1. α-ZnP2O6 in C2/c, Dy on Zn's site, in the growth that favours it most: r²SCAN with HSE06 band edges formation energy with Fermi level in mid gap 0.97 eV
2. double perovskite La$_{2}$ZnPtO$_{6}$, antisite lanthanum on the platinum sublattice, in the growth limit that most favours this defect: r²SCAN with HSE06 band edges (remark: further charges may be stable) formation energy with Fermi level in mid gap 2.37 eV